Simulation summary

Formula & Space group & System & Theory & DOS near EF (about ±0.4 eV) [states/eV per atom] \\
\hline
Ni2CuInSb & P3m1 & neutral interstitial C atom (C_i), 30-atom supercell & DFT-LDA & 0.362 \\